Calculated properties

Within r2SCAN, Ca3NF3 (Pm-3m, No. 221) is found to have a density of 2.91 g cm⁻³, a decomposition energy ΔEd (compound minus competing phases) of 33 meV per atom and an E_coh per atom of 5.03 eV per atom.